With r2SCAN+rVV10, we obtain for amorphous Si64Al36 oxynitride with 52% N (remark: a learned potential made the glass; this method failed its lab check; its conductivities tend to be low) a Allen-Feldman thermal conductivity at 300 K of 1.27 W/(m K) and a thermal diffusivity at 300 K of 0.596 mm²/s.

Calculations on amorphous silicon magnesium oxynitride (Si0.57Mg0.43O0.903N0.445) with r2SCAN (remark: a learned potential made the glass) yield a formation energy of -2.261 eV/atom.